{"formula": "Si-centred dangling bond with C₃ back-bonds near the nitrogen-incorporated SiO2/4H-SiC polar-face interfaces", "case": "0.7 Å into the 4H-SiC from interface 1, the Si face, (0001), of 4H-SiC against nitrided SiO2, total charge 0, reaction: Si-H + HCl → Si-Cl + H2", "xc": "HSE06", "remark": "one path at one site in one model; not checked against measurements", "EIS − [E(neutral passivated site) + E(HCl, gas)] [eV]": 1.63, "transition state (TS) energy with the non-interacting neutral passivated defect and HCl gas molecule as the reference [eV]": 2.79, "ΔE(∞), reactants and products each at infinite separation [eV]": -0.27}